First-principles data

the reaction SiH3Cl* → SiH2Cl* + H* on Si-terminated IrSi(011) (axes b < a < c) precovered with 8.9 Cl per nm² (1.57 nm² cell) was studied in harmonic transition-state theory on rev-vdW-DF2 (remark: this method missed its lab check on clean surfaces' barriers; the saddle has no imaginary mode on a rigid slab; any barrier to entering the layer is left out; DFT didn't follow the whole path), where its log₁₀ of the reaction probability per gas-surface collision at 300 °C, without blocking by the layer equals -6.7.
Ru(acac)2(CO)2(ads) → Ru(acac)2(CO)(ads) + CO(ads) on O-precovered Ru(10-15) (5.9 O/nm²) (1.69 nm² cell, acac: acetylacetonate) was studied in harmonic transition-state theory on rev-vdW-DF2 (remark: this method missed its lab check on clean surfaces' barriers; the layer rearranges into a higher form than its reference, and a lower one may exist; the search may have missed a lower arrangement of the layer; any barrier to entering the layer is left out; may be too fast, as any rise to the separated fragments isn't counted), where its log₁₀ of the reaction probability per gas-surface collision at 300 °C, without blocking by the layer equals 0.0.
Within harmonic transition-state theory on rev-vdW-DF2, the reaction SiH(CH3)3* → Si(CH3)3* + H* on Mo(110) precovered with 5.3 I per nm² (1.12 nm² cell) (remark: this method missed its lab check on clean surfaces' barriers; any barrier to entering the layer is left out; may be too fast, as any rise to the separated fragments isn't counted) is found to have a log₁₀ of the reaction probability per gas-surface collision at 300 °C, without blocking by the layer of -7.4.
the elementary step SiH3N(CH3)2* → N(CH3)2* + SiH3* on the Si-terminated tetragonal MoSi2(112) slab bearing 19.4 Mo per nm² (1.24 nm² cell) was studied in harmonic transition-state theory on r2SCAN+rVV10//rev-vdW-DF2 (remark: the same calculation in rev-vdW-DF2 missed its lab check on clean surfaces' barriers; the barrier may be too high, as the path starts above the reactants' lowest state; the surface itself rearranges; the layer rearranges into a higher form than its reference, and a lower one may exist; may be too fast, as any rise to the separated fragments isn't counted), where its log₁₀ of the surface reaction probability per collision from the gas phase at 300 °C equals 0.0.
SiCl4* dissociation into SiCl3* and Cl* on the Si-terminated (112) surface of tetragonal WSi2 with 12.1 preadsorbed O atoms per nm² (1.24 nm² cell) was studied in harmonic transition-state theory on rev-vdW-DF2 (remark: this method missed its lab check on clean surfaces' barriers; the barrier may be too high, as the path starts above the reactants' lowest state; the surface itself rearranges; the layer rearranges into a higher form than its reference, and a lower one may exist; may include a further rebuilding of the surface; the barrier may be too low, as DFT didn't follow the whole path; may be too fast, as any rise to the separated fragments isn't counted), where its log₁₀ of the reaction probability per gas-surface collision at 300 °C, without blocking by the layer equals -17.3.
Within harmonic transition-state theory on rev-vdW-DF2, N2H4(ad) → NH2NH(ad) + H(ad) on Cp/Ir(211) (Cp precoverage 1.6 × 10¹⁴ cm⁻²) (1.82 nm² cell) (remark: this method missed its lab check on clean surfaces' barriers; any barrier to entering the layer is left out) is found to have a log₁₀ of the reaction probability per gas-surface collision at 300 °C, without blocking by the layer of 0.0.
Within harmonic transition-state theory on r2SCAN+rVV10//rev-vdW-DF2, SiH3N(CH3)2(ads) → N(CH3)2(ads) + SiH3(ads) on Si-terminated TiSi2(111) (C54 phase) precovered with 8.8×10¹⁴ CH3 per cm² (1.36 nm² cell) (remark: the same calculation in rev-vdW-DF2 missed its lab check on clean surfaces' barriers; the barrier may be far too high, as the path may not begin at the reactant's lowest pose; the surface itself rearranges; the layer rearranges into a higher form than its reference, and a lower one may exist; may include a further rebuilding of the surface; the barrier may be far too high, as the top wasn't joined to the reactant; no saddle, as the path falls straight to the products; may be too fast, as any rise to the separated fragments isn't counted) is found to have a log₁₀ of the reaction probability per gas-surface collision at 300 °C, without blocking by the layer of -23.1.
the reaction Rh(acac)(cod)* → Rh(CH3C(O)CHC(CH2)O)(cod)* + H* on Rh(111) precovered with 11.4 Al per nm² (1.57 nm² cell, acac: acetylacetonate, cod: 1,5-cyclooctadiene) was studied in harmonic transition-state theory on r2SCAN+rVV10//rev-vdW-DF2 (remark: the same calculation in rev-vdW-DF2 missed its lab check on clean surfaces' barriers; the layer has a lower arrangement that the search missed; the surface itself rearranges; the search may have missed a lower arrangement of the layer; the slab's lower magnetic state isn't used; may be too fast, as any rise to the separated fragments isn't counted), where its log₁₀ of the surface reaction probability per collision from the gas phase at 300 °C equals 0.0.